{"formula": "amorphous Al2O3 surface with an OH density of 7.2 nm⁻²", "case": "reaction O-H* + MoOCl4 → O-MoOCl3* + HCl at a full inhibitor layer of acetic acid (bound by AcOH + OH* → C2H3O2* + H2O; 5.4 per nm²), cell footprint 1.11 nm²", "xc": "rev-vdW-DF2//r²SCAN+rVV10", "remark": "not checked against measurements; one patch of a glass that a learned potential made; the reference layer relaxed to a lower form; the slab has a lower form", "E_TS − E(separated reactants) [eV]": 2.19, "activation barrier from the adsorbed state [eV]": 2.89, "change in transition-state energy due to the inhibitor (inhibited − uninhibited, most favorable site on each) [eV]": 3.18, "ΔE_rxn (separated reactants → adsorbed products) [eV]": 0.85, "overall reaction energy, separated reactants to separated products [eV]": 1.17}
{"formula": "NH2/NH-terminated amorphous Si3N4 (4.3 NH2/nm², 4.3 NH/nm²)", "case": "reaction N-H* + Ru(tmm)(CO)3 → N-Ru(CO)3(tmm·H)* (Ru(tmm)(CO)3 = tricarbonyl(trimethylenemethane)ruthenium) at a full inhibitor layer of acetylacetone (enol) (bound by Hacac + NH2* → C5H7O2* + NH3; 3.4 per nm²), cell footprint 1.16 nm²", "xc": "rev-vdW-DF2//r²SCAN+rVV10", "remark": "not checked against measurements; from a constrained structure, not a true saddle; its edge-sharing tetrahedra may be unusually reactive; one patch of a glass that a learned potential made; the slab has a lower form", "E_TS − E(separated reactants) [eV]": 3.61, "activation barrier from the adsorbed state [eV]": 4.03, "change in transition-state energy due to the inhibitor (inhibited − uninhibited, most favorable site on each) [eV]": 3.22}
{"formula": "amorphous SiO2 surface with an OH density of 4.1 nm⁻²", "case": "reaction O-[C3H9Si]* + Hf(OiPr)4 → O-Hf(OiPr)3* + [C3H9Si]OiPr (Hf(OiPr)4 = tetraisopropoxohafnium) at a full inhibitor layer of (dimethylamino)trimethylsilane (bound by SiMe3(NMe2) + H* → SiC3H9* + C2H7N; 2.8 per nm²), cell footprint 1.45 nm²", "xc": "r²SCAN+rVV10", "remark": "not checked against measurements; an unconfirmed saddle; one patch of a glass that a learned potential made; the slab has a lower form", "E_TS − E(separated reactants) [eV]": 1.25, "activation barrier from the adsorbed state [eV]": 2.08}
{"formula": "clean tungsten (110) surface", "case": "reaction HfCp(NMe2)3 → C11H22HfN3* + H* (by C-H scission; HfCp(NMe2)3 = (cyclopentadienyl)tris(dimethylamido)hafnium) at a full inhibitor layer of trimethylamine (bound by NMe3 → C3H8N* + ½ H2; 3.4 per nm²), less one molecule per cell,, cell footprint 1.48 nm²", "xc": "rev-vdW-DF2//r²SCAN+rVV10", "remark": "not checked against measurements", "E_TS − E(separated reactants) [eV]": 0.06, "activation barrier from the adsorbed state [eV]": 0.98, "change in transition-state energy due to the inhibitor (inhibited − uninhibited, most favorable site on each) [eV]": 2.73, "ΔE_rxn (separated reactants → adsorbed products) [eV]": -0.56}
{"formula": "bare Ru(0001)", "case": "reaction [C4H7O]* + Hf(MeCp)2Me(OMe) → Me* + [C4H7O]Hf(MeCp)2(OMe)* (Hf(MeCp)2Me(OMe) = methoxo(methyl)bis(methylcyclopentadienyl)hafnium) at a full inhibitor layer of butanal (bound by butanal → C4H7O* + ½ H2; 3.8 per nm²), less one molecule per cell,, 1.57 nm² cell", "xc": "optB88-vdW//r²SCAN+rVV10", "remark": "not checked against measurements; an unconfirmed saddle", "E_TS − E(separated reactants) [eV]": -0.48, "activation barrier from the adsorbed state [eV]": 0.79}
{"formula": "clean (100) surface of TiN", "case": "reaction MoOF4 → MoOF3* + F* at a full inhibitor layer of aniline (bound by aniline → C6H6N* + ½ H2; 4.5 per nm²), less one molecule per cell,, cell footprint 1.78 nm²", "xc": "r²SCAN+rVV10", "remark": "not checked against measurements; from a constrained structure, not a true saddle", "E_TS − E(separated reactants) [eV]": -3.59, "activation barrier from the adsorbed state [eV]": 0.18, "change in transition-state energy due to the inhibitor (inhibited − uninhibited, most favorable site on each) [eV]": 0.46}
{"formula": "amorphous HfO2 surface with an OH density of 6.7 nm⁻²", "case": "reaction O-H* + HfCp(NMe2)3 → O-Hf(C5H5)(NMe2)2* + HNMe2 (HfCp(NMe2)3 = (cyclopentadienyl)tris(dimethylamido)hafnium) at a full inhibitor layer of ethanol (bound by EtOH + OH* → C2H5O* + H2O; 5.9 per nm²), cell footprint 1.19 nm²", "xc": "HSE06-D3(BJ)//r²SCAN+rVV10", "remark": "not checked against measurements; a surface atom is drawn up, over an unknown barrier; an unconfirmed saddle; one patch of a glass that a learned potential made", "E_TS − E(separated reactants) [eV]": 1.68, "activation barrier from the adsorbed state [eV]": 2.53, "change in transition-state energy due to the inhibitor (inhibited − uninhibited, most favorable site on each) [eV]": 3.43}
{"formula": "clean copper (111) surface", "case": "reaction Hf(NEtMe)4 → C12H31HfN4* + H* (by C-H scission; Hf(NEtMe)4 = tetrakis(ethylmethylamido)hafnium) at a full inhibitor layer of butylphosphonic acid (bound by BuPO3H2 → PC4H10O3* + ½ H2; 5.4 per nm²), cell footprint 1.48 nm²", "xc": "optB88-vdW//r²SCAN+rVV10", "remark": "not checked against measurements; a surface atom is drawn up, over an unknown barrier; from a constrained structure, not a true saddle", "E_TS − E(separated reactants) [eV]": 2.81, "activation barrier from the adsorbed state [eV]": 3.64, "change in transition-state energy due to the inhibitor (inhibited − uninhibited, most favorable site on each) [eV]": 3.74}